{"formula": "AlNb6Sb", "sg": "Pm-3, no. 200", "case": "121Sb Mössbauer spectrum", "xc": "r2SCAN meta-GGA", "isomer shift at Sb nuclei (InSb standard) [mm/s]": 3.14, "quadrupolar coupling constant at the Sb nucleus [mm/s]": 0.00}
{"formula": "La6SbAs5", "sg": "C2/m", "case": "121Sb Mössbauer spectrum", "xc": "r2SCAN+rVV10", "isomer shift at Sb nuclei (InSb standard) [mm/s]": 0.98, "quadrupolar coupling constant at the Sb nucleus [mm/s]": -0.08, "Vzz(Sb) [×10²¹ V/m²]": 0.193, "EFG asymmetry parameter η at the Sb site": 0.59}
{"formula": "Tl2SbF5", "sg": "Cmcm, no. 63", "case": "121Sb Mössbauer spectrum", "xc": "r2SCAN+rVV10", "isomer shift at Sb nuclei (InSb standard) [mm/s]": -4.84, "quadrupolar coupling constant at the Sb nucleus [mm/s]": 12.94, "Vzz(Sb) [×10²¹ V/m²]": -29.5, "EFG asymmetry parameter η at the Sb site": 0.05}
{"formula": "Sn2MnSbSe5", "sg": "Cmc2_1, no. 36", "case": "121Sb Mössbauer spectrum", "xc": "r2SCAN+rVV10", "isomer shift at Sb nuclei (InSb standard) [mm/s]": -6.05, "quadrupolar coupling constant at the Sb nucleus [mm/s]": 3.58, "Vzz(Sb) [×10²¹ V/m²]": -8.17, "EFG asymmetry parameter η at the Sb site": 0.14}
{"formula": "Y6SbAs2S3", "sg": "C2/m, no. 12", "case": "121Sb Mössbauer spectrum", "xc": "r2SCAN meta-GGA", "isomer shift at Sb nuclei (InSb standard) [mm/s]": 1.64, "quadrupolar coupling constant at the Sb nucleus [mm/s]": -0.81, "Vzz(Sb) [×10²¹ V/m²]": 1.84, "EFG asymmetry parameter η at the Sb site": 0.63}
{"formula": "FrSbCl4", "sg": "C2/m, no. 12", "case": "121Sb Mössbauer spectrum", "xc": "r2SCAN+rVV10", "isomer shift at Sb nuclei (InSb standard) [mm/s]": -8.13, "quadrupolar coupling constant at the Sb nucleus [mm/s]": 6.10, "Vzz(Sb) [×10²¹ V/m²]": -13.9, "EFG asymmetry parameter η at the Sb site": 0.07}
{"formula": "Ac2LuSbO7", "sg": "Imma, no. 74", "case": "121Sb Mössbauer spectrum", "xc": "r2SCAN meta-GGA", "isomer shift at Sb nuclei (InSb standard) [mm/s]": 7.62, "quadrupolar coupling constant at the Sb nucleus [mm/s]": -5.51, "Vzz(Sb) [×10²¹ V/m²]": 12.6, "EFG asymmetry parameter η at the Sb site": 0.21}
{"formula": "AuAgCs4Sb2", "sg": "C2/m, no. 12", "case": "121Sb Mössbauer spectrum", "xc": "r2SCAN+rVV10", "isomer shift at Sb nuclei (InSb standard) [mm/s]": 0.96, "quadrupolar coupling constant at the Sb nucleus [mm/s]": 5.59, "Vzz(Sb) [×10²¹ V/m²]": -12.7, "EFG asymmetry parameter η at the Sb site": 0.60}